Computed values

crystal; system; method; remark; result
bare (111) face of copper; "reaction [C5H7O2]* + AlMe2(OiPr) → Me* + [C5H7O2]AlMe(OiPr)* (AlMe2(OiPr) = isopropoxodimethylaluminium) at a full inhibitor layer of acetylacetone (enol) (bound by Hacac → C5H7O2* + ½ H2; 2.7 per nm²), cell footprint 1.48 nm², gas pressure set to 10 Pa"; transition-state theory on r2SCAN+rVV10; "not checked against measurements; a product has no bond to the surface, and might desorb; from a constrained structure, not a true saddle; with estimated vibrations"; log10 of the backward rate constant (s⁻¹) at 250 °C 0.4
bare (110) face of tungsten; "reaction Hf(NMe2)4 → C8H23HfN4* + H* (by C-H scission; Hf(NMe2)4 = tetrakis(dimethylamido)hafnium) at a full inhibitor layer of FC6H4NH2 (bound by FC6H4NH2 → C6H5NF* + ½ H2; 2.7 per nm²), cell footprint 1.48 nm², gas pressure set to 10 Pa"; transition-state theory on rev-vdW-DF2//r2SCAN+rVV10; "not checked against measurements; a product has no bond to the surface, and might desorb; other bonds change too; with estimated vibrations"; log10 of the backward rate constant (s⁻¹) at 250 °C -0.6
TiN(111), with a full layer of O in the places of the next N, and H on one O in three; reaction O-H* + WCl5 → O-WCl4* + HCl, 0.93 nm² cell, gas at 10 Pa; transition-state theory on r2SCAN+rVV10; "this method missed its lab check on sticking probabilities; a lower path may exist; other bonds change too"; "log10 of the backward rate constant (s⁻¹) at 250 °C 9.4; log10 of the reaction probability at 250 °C -0.4"
bare Ru(0001); "reaction Hf(NMe2)4 → C8H23HfN4* + H* (by C-H scission; Hf(NMe2)4 = tetrakis(dimethylamido)hafnium) at a full inhibitor layer of 1,3-diisopropylimidazol-2-ylidene (bound by IiPr → C9H15N2* + ½ H2; 1.9 per nm²), 1.57 nm² cell, gas at 10 Pa"; transition-state theory on rev-vdW-DF2//r2SCAN+rVV10; "not checked against measurements; a product has no bond to the surface, and might desorb; with estimated vibrations"; log10 of the backward rate constant (s⁻¹) at 250 °C 6.6
a-Al2O3 (7.2 OH/nm²); "reaction MoCl5 → MoCl4* + Cl* at a full inhibitor layer of (dimethylamino)dimethyl(3,3,3-trifluoropropyl)silane (bound by SiMe2(C2H4CF3)(NMe2) + H* → SiC5H10F3* + C2H7N; 1.8 per nm²), cell footprint 1.11 nm², gas pressure set to 10 Pa"; transition-state theory on r2SCAN+rVV10; "not checked against measurements; a product has no bond to the surface, and might desorb; a surface atom is drawn up, over an unknown barrier; an unconfirmed saddle; one patch of a glass that a learned potential made; other bonds change too; the slab has a lower form; with estimated vibrations"; log10 of the backward rate constant (s⁻¹) at 400 °C 0.1
OH-terminated wz-CoO(0001), 5.7 bridge-bonded OH per nm², a model for cobalt's native oxide; "reaction Ru(tmm)(CO)3 → C7H5O3Ru* + H* (by C-H scission, and then H2O leaves to the gas; Ru(tmm)(CO)3 = tricarbonyl(trimethylenemethane)ruthenium) at a full inhibitor layer of aniline (bound by aniline + OH* → C6H6N* + H2O; 3.6 per nm²), cell footprint 1.40 nm², gas pressure set to 10 Pa"; transition-state theory on rev-vdW-DF2//r2SCAN+rVV10; "not checked against measurements; an upper limit; from a constrained structure, not a true saddle; other bonds change too; this method nearly closes the oxide's gap; with estimated vibrations"; log10 of the backward rate constant (s⁻¹) at 250 °C 9.0
bare (110) face of molybdenum; "reaction C2H5S* → C2H5* + S* at a full inhibitor layer of diethyl sulfide (bound by Et2S → C2H5S* + C2H5*; 2.6 per nm²), 1.54 nm² of surface per supercell"; transition-state theory on rev-vdW-DF2//r2SCAN+rVV10; "r2SCAN+rVV10 missed its lab check on layers' densities and losses; other bonds change too; the products may lie far above their lowest places; the reference surface relaxed to a lower form; with estimated vibrations"; log10 of the backward rate constant (s⁻¹) at 250 °C 4.0
amorphous HfO2 with 6.7 F per nm²; reaction F* + HfCl4 → Cl* + HfFCl3, 1.19 nm² cell, gas at 10 Pa; transition-state theory on rev-vdW-DF2//r2SCAN+rVV10; "this method missed its lab check on sticking probabilities; one patch of a glass that a learned potential made; the saddle may be that of another motion; the slab has a lower form"; log10 of the backward rate constant (s⁻¹) at 250 °C 8.1
bare (111) face of rhodium; "reaction Ru(tmm)(CO)3 → C7H5O3Ru* + H* (by C-H scission; Ru(tmm)(CO)3 = tricarbonyl(trimethylenemethane)ruthenium) at a full inhibitor layer of (dimethylamino)trimethylsilane (bound by SiMe3(NMe2) → SiC5H14N* + ½ H2; 2.0 per nm²), less one molecule per cell,, cell footprint 0.99 nm², gas pressure set to 10 Pa"; transition-state theory on r2SCAN+rVV10; "not checked against measurements; r2SCAN+rVV10's magnetism here may be an artefact; with estimated vibrations"; "log10 of the backward rate constant (s⁻¹) at 250 °C 6.8; log10 of the reaction probability at 250 °C 0.0"
amorphous Si3N4 with surface densities of 4.3 NH2 and 4.3 NH per nm²; "reaction [C2H4S2]H* + Ru(EtCp)2 → [C2H4S2]Ru(EtCp)* + EtCpH (Ru(EtCp)2 = bis(ethylcyclopentadienyl)ruthenium) at a full inhibitor layer of 1,2-ethanedithiol (bound by ethanedithiol + NH2* → C2H5S2* + NH3; 3.4 per nm²), cell footprint 1.16 nm², gas pressure set to 10 Pa"; transition-state theory on r2SCAN+rVV10; "not checked against measurements; its edge-sharing tetrahedra may be unusually reactive; one patch of a glass that a learned potential made; the reference layer relaxed to a lower form; the slab has a lower form; with estimated vibrations"; "log10 of the backward rate constant (s⁻¹) at 250 °C 4.4; log10 of the reaction probability at 250 °C -13.7"
uncovered cubic TaN(100) in a distorted form; "reaction MoCl5 → MoCl4* + Cl* at a full inhibitor layer of 3-hexyne (bound by hexyne → C6H9* + ½ H2; 3.2 per nm²), cell footprint 1.54 nm², gas pressure set to 10 Pa"; transition-state theory on r2SCAN+rVV10; "not checked against measurements; each molecule is taken to wait as the bound ion; from a constrained structure, not a true saddle; the ideal slab's distortion is peculiar to this cell; the inhibitors move aside, over an unknown barrier; the top may be a constrained point on the way into the layer; with estimated vibrations"; log10 of the backward rate constant (s⁻¹) at 400 °C 11.1